Calculated properties

- Ca2ZnMnO5 [Cmc21]: r2SCAN+U quadrupole coupling size (Mn) 46.3 MHz, highest NQR line (Mn) 13.1 MHz
- GaAs3O9 [Cc]: r²SCAN distance to the next valence band 0.05 eV
- V4AuGaC2 [P-6m2]: r²SCAN interband ε2 (3 eV) 15, interband ε2 (5 eV) 11
- Mg2ZrRh3 [P-3m1]: r²SCAN reflectance (450 nm) 47 %, reflectance (550 nm) 53 %, reflectance (633 nm) 54 %, reflectance (650 nm) 55 %
- C10H12CoN2O6S [C2/c]: r2SCAN+rVV10 mean Bader charge (N) -1.33 e, mean Bader charge (H) 0.28 e, mean Bader charge (Co) 1.43 e, mean Bader charge (C) 0.20 e, mean Bader charge (O) -1.37 e, mean Bader charge (S) 4.06 e
- LaMnSiN [P4/nmm]: r²SCAN formation energy -1.02 eV/atom
- Hf6Co5Ni [Immm]: r²SCAN mean Bader charge (Hf) 1.37 e, mean Bader charge (Co) -1.36 e, mean Bader charge (Ni) -1.39 e
- Sc6GeSb2Se3 [C2/m]: r²SCAN elastic constant (C11) 152 GPa, elastic constant (C12) 34.1 GPa, elastic constant (C13) 33.5 GPa, elastic constant (C22) 138 GPa, elastic constant (C23) 60.3 GPa, elastic constant (C33) 138 GPa
- La3Si4 [Immm]: r²SCAN magnetic moment 0.09 μB/atom
- Zr3Ni3Sb4 [I-43d]: r²SCAN mean Bader basin volume (Zr) 14.8 Å³, mean Bader basin volume (Ni) 14.9 Å³, mean Bader basin volume (Sb) 24.7 Å³
- Rh2CuZn [Cm]: r²SCAN permittivity at 633 nm (ε1) -2.8, permittivity at 633 nm (ε2) 28
- RaCuSF [P4/nmm]: r²SCAN electron effective mass 0.46 m_e